DFT results

reaction Ir(C2H4)2(acac)* + O* → Ir(CH3C(O)CC(CH3)O)(C2H4)2* + OH* on Ir(111) precovered with 7.4 O per nm², 1.61 nm² cell, acac: acetylacetonate; harmonic transition-state theory on r2SCAN+rVV10//rev-vdW-DF2 (remark: the same calculation in rev-vdW-DF2 missed its lab check on clean surfaces' barriers; may be too fast, as any rise to the separated fragments isn't counted); 200 °C forward rate constant per site at unit coverages, log10(k/s⁻¹) -0.4; 300 °C forward rate constant per site at unit coverages, log10(k/s⁻¹) 2.0; 400 °C forward rate constant per site at unit coverages, log10(k/s⁻¹) 3.7
the reaction Rh(C2H4)2(acac)* → Rh(CH3C(O)CHC(CH2)O)(C2H4)2* + H* on Rh(100), acac: acetylacetonate; harmonic transition-state theory on r2SCAN+rVV10//rev-vdW-DF2 (remark: the same calculation in rev-vdW-DF2 missed its lab check on barriers); log10(k1/s⁻¹), forward step, T = 200 °C 8.8; log10(k1/s⁻¹), forward step, T = 300 °C 9.4; log10(k1/s⁻¹), forward step, T = 400 °C 9.9; log10 of the reverse rate constant in s⁻¹ at 300 °C, per site at unit coverages 1.6; log10 of the reactive sticking coefficient at 300 °C 0.0
MoO2Br2(ads) → MoOBr2(ads) + O(ads) on Mo(321) at an Al precoverage of 5.4 nm⁻², lateral cell area: 1.11 nm²; harmonic transition-state theory on r2SCAN+rVV10//rev-vdW-DF2 (remark: the same calculation in rev-vdW-DF2 missed its lab check on clean surfaces' barriers; it may split as it lands; may be too fast, as any rise to the separated fragments isn't counted); log10(k1/s⁻¹), forward step, T = 200 °C 8.5; log10(k1/s⁻¹), forward step, T = 300 °C 9.3; log10(k1/s⁻¹), forward step, T = 400 °C 9.9
reaction Ru(chd)(CO)3* → Ru(chd)(CO)2* + CO* on Ru(10-15), chd: 1,3-cyclohexadiene; harmonic transition-state theory on rev-vdW-DF2 (remark: this method missed its lab check on barriers; the barrier may be far too high, as the path may not begin at the reactant's lowest pose; it probably has a faster way to split); log10(k1/s⁻¹), forward step, T = 200 °C 7.4; log10(k1/s⁻¹), forward step, T = 300 °C 8.2; log10(k1/s⁻¹), forward step, T = 400 °C 8.7